We ran r2SCAN+rVV10 on HfO2, tetragonal, S.G. P42/nmc, 6.25% of cation sites occupied by Ce (coherent with the (001) plane of the polar phase at -3% biaxial strain, in its own most stable orientation, one SQS supercell (Hf30Ce2O64)) and found that its mean Born effective charge on Ce atoms is 5.37 e, its mean Born effective charge on Hf atoms is 5.31 e and its mean Born effective charge on O atoms is -2.66 e.
When polar orthorhombic (Pca21) ZrO2 with Ce on 6.25% of the cation sites ((001) film at 0% biaxial strain, one quasi-random Zr30Ce2O64 cell) is calculated with r2SCAN+rVV10, the mean Born effective charge on Ce atoms is 5.54 e, the mean Born effective charge on Zr atoms is 5.41 e and the mean Born effective charge on O atoms is -2.71 e.
When Ce-substituted Pca2₁ Hf0.5Zr0.5O2, 6.25% of cation sites ((001) film, +2% epitaxial strain, one Hf15Zr15Ce2O64 SQS supercell) is calculated with r2SCAN+rVV10, the mean Born effective charge on Ce atoms is 5.48 e, the mean Born effective charge on Hf atoms is 5.28 e, the mean Born effective charge on Zr atoms is 5.35 e and the mean Born effective charge on O atoms is -2.66 e.
When Ce-doped m-HfO2 (P21/c), 12.5 cat% Ce (coherent with the (001) plane of the polar phase at +2% biaxial strain, in its own most stable orientation, one SQS supercell (Hf28Ce4O64)) is calculated with r2SCAN+rVV10, the mean Born effective charge on Ce atoms is 5.43 e, the mean Born effective charge on Hf atoms is 5.20 e and the mean Born effective charge on O atoms is -2.62 e.